Calculated properties

At the rev-vdW-DF2 level, trigonal Mo3Se6SnTe2 (P3m1) (P = 4.5 GPa) shows a volume of 20.9 Å³ per atom.
According to PET-OMAD-S (machine-learned potential), orthorhombic AgBaScTe3 (Cmcm) (remark: without LO-TO splitting) has a highest zone-center phonon frequency of 198 cm⁻¹.
According to GW (G0W0 from PBE), tetragonal CaO6Pb2Ti (P4mm) (-0.75% (001) biaxial strain) has a calculated band gap of 1.45 eV.
At the PBEsol level, tetragonal MoSi4W (P4/nmm) (+2% (001) biaxial strain) shows a density of states within about 0.4 eV of the Fermi level of 0.117 states/eV per atom, an energy relative to the unstrained cell of 16.33 meV/atom and a mean in-plane stress, positive in tension of 9.597 GPa.
According to PBEsol+DMFT, MnPt5 (Cmmm) has a largest lasting moment of a d shell in the paramagnet of 3.905 μB and a largest instantaneous moment of a d shell of 4.016 μB.
According to SCAN+rVV10, tetragonal Mn2NiPdPt2 (P4mm) (remark: doubtful) has a volume of 14.0 Å³ per atom.
At the PBEsol level, Ni4In3Sn2Sb (P3m1) shows a density of states within about 0.2 eV of the Fermi level of 0.378 states/eV per atom.
At the revTPSS level, orthorhombic GePd2Si (Pmc21) shows a calculated band gap of 0.00 eV.